Simulation summary

According to GGA-PBEsol, the (100) surface of ScSbTe (I4/mmm) (4.1 Å film) has a surface energy of 0.44 J/m².
According to GGA-PBEsol, a (101)-oriented surface of Co-Cu-Ga compound Co<sub>5</sub>CuGa<sub>4</sub> (P4/mmm, no. 123) (film 11.1 angstroms in thickness) has a surface energy of 2.46 J/m².
At the MS-B86bl level, the Sc<sub>3</sub>Se<sub>2</sub>S (001) surface (Immm, no. 71) (film 22.8 angstroms in thickness) (remark: doubtful: it includes the strain energy of another functional's geometry) shows a surface energy of 0.59 J/m².
At the vdW-DF2 level, the Ag<sub>2</sub>HgGeSeTe<sub>3</sub> (010) surface (Cm, no. 8) (film 8.9 angstroms in thickness) (remark: doubtful: it includes the strain energy of another functional's geometry) shows a surface energy of 0.26 J/m².
According to r²SCAN, a (11-20)-oriented surface of potassium thallium gold telluride (KTlAu<sub>2</sub>Te<sub>2</sub>) (P-3m1, no. 164) (film 7.0 angstroms in thickness) has a surface energy of 0.24 J/m².
At the r²SCAN level, a (101)-oriented surface of Au-Sn compound Au<sub>2</sub>Sn (I4/mmm, no. 139) (film 6.8 angstroms in thickness) shows a surface energy of 0.40 J/m².
According to HISS, the Fr<sub>2</sub>HgF<sub>2</sub>Cl<sub>2</sub> (100) surface (I4/mmm, no. 139) (film 5.0 angstroms in thickness) (remark: doubtful: it includes the strain energy of another functional's geometry) has a surface energy of 0.15 J/m².
At the EAM (force field) level, a (110)-oriented surface of Ti-Mo-Co compound Ti<sub>4</sub>MoCo<sub>3</sub> (P4/mmm, no. 123) (film 4.3 angstroms in thickness) shows a surface energy of 1.73 J/m².
At the r²SCAN level, a (110)-oriented surface of Ti-Fe compound Ti<sub>2</sub>Fe (I4/mmm, no. 139) (film 10.4 angstroms in thickness) shows a surface energy of 2.12 J/m².
At the r²SCAN level, a (11-20)-oriented surface of strontium nickel fluoride (SrNi<sub>2</sub>F<sub>6</sub>) (P-31m, no. 162) (film 5.2 angstroms in thickness) shows a surface energy of 0.66 J/m².
According to HSE03, the NiAs-type PdTe (10-10) surface (film 3.6 angstroms in thickness) (remark: doubtful: it includes the strain energy of another functional's geometry) has a surface energy of 0.27 J/m².
According to GGA-PBEsol, a (110)-oriented surface of Y-Rh-Au compound Y<sub>5</sub>RhAu<sub>4</sub> (P4/mmm, no. 123) (film 9.9 angstroms in thickness) has a surface energy of 1.09 J/m².
At the SevenNet-l3i5 (machine-learned potential) level, the (010) surface of Ca2Fe2Ge2N (C2/m) (9.8 Å film) shows a surface energy of 1.02 J/m².
At the GGA-PBEsol level, a (11-20)-oriented surface of Ru-Ir-Cu-Al compound Ru<sub>2</sub>Ir<sub>2</sub>CuAl<sub>3</sub> (R-3m, no. 166) (film 10.5 angstroms in thickness) shows a surface energy of 2.52 J/m².
According to r²SCAN+D4, a (11-20)-oriented surface of indium gallium aluminum oxide (InGa<sub>2</sub>AlO<sub>6</sub>) (R-3, no. 148) (film 7.8 angstroms in thickness) has a surface energy of 1.58 J/m².
At the HSE level, a (10-10)-oriented surface of Rh-In-Sn compound Rh<sub>2</sub>In<sub>2</sub>Sn (P-3m1, no. 164) (film 3.8 angstroms in thickness) (remark: doubtful: it includes the strain energy of another functional's geometry) shows a surface energy of 1.40 J/m².
According to r²SCAN, a (010)-oriented surface of scandium zirconium germanide (ScZrGe<sub>4</sub>) (Amm2, no. 38) (film 5.7 angstroms in thickness) has a surface energy of 1.71 J/m².
At the HSE level, the (001) surface of Ni8Sb (I4/mmm) (3.6 Å film) (remark: doubtful: it includes the strain energy of another functional's geometry) shows a surface energy of 1.32 J/m².
According to PET-OMat-S (machine-learned potential), a (110)-oriented surface of Pd-Ni-In compound Pd<sub>4</sub>NiIn<sub>5</sub> (P4/mmm, no. 123) (film 9.1 angstroms in thickness) has a surface energy of 0.75 J/m².
At the PET-OMat-S (machine-learned potential) level, the (110) surface of Fe2HfF8 (I-42m) (10.4 Å film) shows a surface energy of 0.77 J/m².
According to WC, the (11-20) surface of TiCrC (R3m) (10.3 Å film) (remark: doubtful: it includes the strain energy of another functional's geometry) has a surface energy of 3.05 J/m².
At the PET-OMAD-S (machine-learned potential) level, a (100)-oriented surface of Hf-Nb-Ga compound HfNb<sub>2</sub>Ga<sub>2</sub> (P4/mbm, no. 127) (film 10.5 angstroms in thickness) shows a surface energy of 2.41 J/m².
According to r²SCAN+SOC, the (010) surface of Mo2C (Pnnm) (7.8 Å film) (remark: doubtful: it includes the strain energy of another functional's geometry) has a surface energy of 3.12 J/m².
According to BEEF-vdW, a (010)-oriented surface of Mg-Sc-Sn compound Mg<sub>2</sub>ScSn<sub>3</sub> (Cmmm, no. 65) (film 14.3 angstroms in thickness) has a surface energy of 0.50 J/m².
According to optB86b-vdW, the D024 TiPt<sub>3</sub> (0001) surface (P6<sub>3</sub>/mmc, no. 194) (film 6.7 angstroms in thickness) (remark: doubtful: it includes the strain energy of another functional's geometry) has a surface energy of 2.20 J/m².
According to PET-MAD-S 1.6 (machine-learned potential), the (001) surface of UWC2 (Pnma) (5.5 Å film) has a surface energy of 2.87 J/m².
According to optB88-vdW, the (100) surface of AuCu2Zn (I-4m2) (9.4 Å film) (remark: doubtful: it includes the strain energy of another functional's geometry) has a surface energy of 1.35 J/m².
At the r²SCAN level, the (110) surface of MnRh2Ga (Fm-3m) (10.6 Å film) shows a surface energy of 1.96 J/m².
At the HISS level, the (001) surface of MgScPt (Pnma) (16.5 Å film) (remark: doubtful: it includes the strain energy of another functional's geometry) shows a surface energy of 1.33 J/m².
According to MACE-MPA-0 (machine-learned potential), the (100) surface of FeNi4Al (C2/m) (11.4 Å film) has a surface energy of 2.55 J/m².
At the HSE level, a (101)-oriented surface of Ba-Ti-Pt compound BaTiPt (P4/nmm, no. 129) (film 11.6 angstroms in thickness) (remark: doubtful: it includes the strain energy of another functional's geometry) shows a surface energy of 0.95 J/m².
At the SevenNet-l3i5 (machine-learned potential) level, the (001) surface of HgP2 (P43212) (9.8 Å film) shows a surface energy of 0.19 J/m².